initially unpassivated, dimerized silicon (100) in the buckled p(2×2) structure, after adsorbing 3.4 hydrogen atoms per nm², removal of one surface atom as SiH(g), 1.18 nm² supercell | r2SCAN+rVV10 (remark: not checked against measurements; an upper bound) | removal energy at the easiest site found, with any ligands taken from the surface 6.75 eV
Si0.5Ge0.5(100)-(2×1), with one H on each dimer atom, after adsorbing 4.9 HF per nm², removal of one surface atom as GeH2(g), 1.23 nm² supercell | r2SCAN+rVV10 (remark: not checked against measurements; a rebuilt layer, which a real surface needn't reach; an upper bound; one random arrangement of the alloy) | removal energy at the easiest site found, with any ligands taken from the surface 3.13 eV
(111)-oriented bixbyite Y2O3 hydroxylated to 3.1 bridging OH per nm² and then covered with 3.1 adsorbed HF per nm², removal of one surface atom as H2O(g), 1.94 nm² supercell | r2SCAN+rVV10 (remark: not checked against measurements; a rebuilt layer, which a real surface needn't reach; an upper bound) | removal energy at the easiest site found, with any ligands taken from the surface 1.66 eV
copper (100) surface, bare before adsorption, with 3.9 × 10¹⁴ O atoms/cm² adsorbed, removal of one surface atom as CuO(g), 1.01 nm² supercell | rev-vdW-DF2//r2SCAN+rVV10 (remark: not checked against measurements; an upper bound) | removal energy at the easiest site found, with any ligands taken from the surface 5.78 eV
hydroxylated m-ZrO2(-111) (4.5 bridging OH/nm²) after adsorption of 4.5 HCl/nm², removal of one surface atom as ZrCl4(g), 1.33 nm² supercell | HSE06//r2SCAN+rVV10 (remark: not checked against measurements; a rebuilt layer, which a real surface needn't reach; an upper bound) | removal energy at the easiest site found, with any ligands taken from the surface 6.13 eV
anatase TiO2(101) with 7.8 HBr per nm² adsorbed on the clean surface, removal of one surface atom as TiBr4(g), 1.16 nm² supercell | RPBE//r2SCAN+rVV10 (remark: not checked against measurements; a rebuilt layer, which a real surface needn't reach; an upper bound) | removal energy at the easiest site found, with any ligands taken from the surface 0.39 eV
initially bare amorphous InGaZnO4, after replacing 3.4 O per nm² by 2 Br each, removal of one surface atom as ZnBr2(g), 1.16 nm² cell | RPBE//r2SCAN+rVV10 (remark: not checked against measurements; a rebuilt layer, which a real surface needn't reach; an upper bound; one patch of a glass that a learned potential made) | removal energy at the easiest site found, with any ligands taken from the surface 0.43 eV
Mo(110), with half a layer of O in threefold hollows (2×1), after adsorbing 14.3 F per nm², removal of one surface atom as MoF(g), 1.12 nm² cell | RPBE//r2SCAN+rVV10 (remark: not checked against measurements; a rebuilt layer, which a real surface needn't reach; an upper bound) | removal energy at the easiest site found, with any ligands taken from the surface 4.34 eV
rearranged form of amorphous HfO2 with F, after adsorbing 5.0 HF per nm², removal of one surface atom as H2O(g), 1.20 nm² cell | HSE06//r2SCAN+rVV10 (remark: not checked against measurements; a rebuilt layer, which a real surface needn't reach; an upper bound; one patch of a glass that a learned potential made) | removal energy at the easiest site found, with any ligands taken from the surface 0.71 eV
rearranged form of amorphous Al2O3 with F, after replacing 3.6 O per nm² by 2 F each, removal of one surface atom as AlF3(g), 1.11 nm² cell | HSE06//r2SCAN+rVV10 (remark: not checked against measurements; a rebuilt layer, which a real surface needn't reach; an upper bound; one patch of a glass that a learned potential made) | removal energy at the easiest site found, with any ligands taken from the surface 2.59 eV
aluminum (110) surface, bare before adsorption, with 6.7 × 10¹⁴ N atoms/cm² adsorbed, removal of one surface atom as Al(g), 0.90 nm² supercell | r2SCAN+rVV10 (remark: not checked against measurements; a rebuilt layer, which a real surface needn't reach; an upper bound) | removal energy at the easiest site found, with any ligands taken from the surface 4.27 eV
clean AlN(10-10) surface after uptake of 6.5 F atoms/nm², removal of one surface atom as AlF3(g), 0.93 nm² supercell | HSE06//r2SCAN+rVV10 (remark: not checked against measurements; a rebuilt layer, which a real surface needn't reach; an upper bound) | removal energy at the easiest site found, with any ligands taken from the surface 6.90 eV
rearranged form of amorphous Si3N4 with NH2 and NH, after adsorbing 3.4 HCl per nm², removal of one surface atom as SiCl4(g), 1.16 nm² cell | RPBE//r2SCAN+rVV10 (remark: not checked against measurements; a rebuilt layer, which a real surface needn't reach; an upper bound; one patch of a glass that a learned potential made) | removal energy at the easiest site found, with any ligands taken from the surface 2.49 eV
initially bare Ru(0001), after adsorbing 7.9 Cl per nm², removal of one surface atom as RuCl3(g), 0.76 nm² cell | RPBE//r2SCAN+rVV10 (remark: not checked against measurements; an upper bound) | removal energy at the easiest site found, with any ligands taken from the surface 4.59 eV
α-cristobalite SiO2(101) with an initial single-silanol density of 4.9 nm⁻², following HCl adsorption at 4.9 nm⁻², removal of one surface atom as H2O(g), 1.63 nm² supercell | HSE06//r2SCAN+rVV10 (remark: not checked against measurements; an upper bound) | removal energy at the easiest site found, with any ligands taken from the surface 0.85 eV
initially unpassivated, dimerized germanium (100) in the buckled p(2×2) structure, after adsorbing 7.8 hydrogen atoms per nm², removal of one surface atom as GeH4(g), 1.28 nm² supercell | r2SCAN+rVV10 (remark: not checked against measurements; a rebuilt layer, which a real surface needn't reach; an upper bound) | removal energy at the easiest site found, with any ligands taken from the surface 3.72 eV